{"compound": "LT-TiPtGe", "system": "substitutional Y impurity at the Ti site, 1 in 8", "method": "DFT-r2SCAN", "a-axis lattice constant [Å]": 6.008, "mean distance between the dopant and its 4 nearest neighbours [Å]": 2.721, "per-atom volume change ΔV/V_0 [%]": 2.980}
{"compound": "hexagonal zinc metatitanate", "system": "substitutional Hf impurity at the Zn site, 25% Hf", "method": "DFT-PBEsol", "total magnetization of the cell [Bohr magnetons]": 1.998, "maximum site-projected spin moment [Bohr magnetons]": 0.513}